First-principles data

Compound & Space group & System & Method & Remark & Result \\
\hline
cobalt aluminide & Pm-3m, #221 & randomly placed interstitial C atoms, 2.8 per 100 host sites, ferromagnetic initial configuration, static lattice, directionally averaged, two-current model & PBEsol + Kubo-Greenwood & not checked against measurements; spin mixing could raise it & residual resistivity 87.0 μΩ cm; residual resistivity per defect concentration 31 μΩ cm per % of sites \\
amorphous solid Mo$_{72}$Si$_{18}$O$_{10}$ & - & quenched from the liquid, stationary atoms & LDA + Kubo-Greenwood on PBEsol geometries & the same calculation in r2SCAN missed its lab check on glasses; a learned potential made the glass & residual resistivity 146 μΩ cm \\
dicobalt silicide & Pnma, #62 & antisite disorder, LRO parameter S = 0.51 (S = 1 ordered, S = 0 random), ferromagnetic starting moments, static lattice, direction-averaged, two-current model with spin channels in parallel & LDA + Kubo-Greenwood on PBEsol geometries & not checked against measurements; may be somewhat high, as the method gives the perfect crystal a resistivity too; spin mixing could raise it; unreliable and perhaps mostly an artifact, as the method gives even the perfect crystal a sizable resistivity; the host has few or slow carriers, so it may be off severalfold; any ferromagnetism of this host is weak, and may not be real; a cell changed shape, which a film might not allow & residual resistivity 132 μΩ cm \\
Al$_{2}$Sc & Fd-3m, #227 & antisite disorder, degree of long-range order η = 0.01, 1 for perfect order, 0 for a random alloy, no lattice vibrations, isotropic average & PBEsol + Kubo-Greenwood & not checked against measurements; the lattice partly rebuilt itself on relaxing; a cell changed shape, which a film might not allow & residual resistivity 135 μΩ cm \\
copper dialuminide & I4/mcm, #140 & randomly placed Pd atoms on Cu sites, c = 2.9/100 per lattice site, or 9% relative to Cu sites only, static ions, directional average & PBEsol + Kubo-Greenwood & the extrapolation to zero broadening is over 20% unsure; may be somewhat high, as the method gives the perfect crystal a resistivity too & residual resistivity 3.7 μΩ cm; residual resistivity per defect concentration 1.3 μΩ cm per % of sites \\
nickel monoaluminide & Pm-3m, #221 & randomly placed P atoms on Al sites, c = 6.1/100 per lattice site, or 12% relative to Al sites only, static ions, directional average & LDA + Kubo-Greenwood on PBEsol geometries & - & residual resistivity 22.4 μΩ cm; residual resistivity per defect concentration 3.7 μΩ cm per % of sites \\
molybdenum & Im-3m, #229 & randomly placed I atoms on Mo sites, defect-to-lattice-site ratio 6.0:100, frozen ions, orientationally averaged & LDA + Kubo-Greenwood on PBEsol geometries & - & residual resistivity 47.4 μΩ cm; residual resistivity per defect concentration 7.9 μΩ cm per % of sites \\
NiSi2 & Fm-3m & randomly placed W atoms on Ni sites, 12.1 per 100 lattice sites, or 36% of the Ni sites, atoms at rest, averaged over directions & r2SCAN + Kubo-Greenwood on PBEsol geometries & many defects may have changed form on relaxing; a cell changed shape, which a film might not allow; not fully relaxed & residual resistivity 229 μΩ cm; residual resistivity per defect concentration 19 μΩ cm per % of sites \\
ruthenium aluminide & Pm-3m, #221 & antisite disorder, LRO parameter S = 0.91 (S = 1 ordered, S = 0 random), ferromagnetic starting moments, static lattice, direction-averaged, two-current model with spin channels in parallel & r2SCAN + Kubo-Greenwood on PBEsol geometries & not checked against measurements; spin mixing could raise it; this functional tends to overestimate metals' moments & residual resistivity 42.4 μΩ cm \\
titanium disilicide & Fddd, #70 & randomly placed Ar atoms on Si sites, c = 2.9/100 per lattice site, or 4% relative to Si sites only, static ions, directional average & PBEsol + Kubo-Greenwood & - & residual resistivity 79.3 μΩ cm; residual resistivity per defect concentration 28 μΩ cm per % of sites \\
amorphous solid Ti$_{54}$N$_{36}$O$_{10}$ & - & quenched from the liquid, stationary atoms & LDA + Kubo-Greenwood on PBEsol geometries & the same calculation in r2SCAN missed its lab check on glasses; one sample is partly crystalline; a learned potential made the glass & residual resistivity 238 μΩ cm \\
hafnium nitride & Fm-3m, #225 & randomly placed Cu atoms on Hf sites, c = 2.9/100 per lattice site, or 6% relative to Hf sites only, static ions, directional average & LDA + Kubo-Greenwood on PBEsol geometries & over 15% unsure, as the sampled cells differ & residual resistivity 14.6 μΩ cm; residual resistivity per defect concentration 5.1 μΩ cm per % of sites \\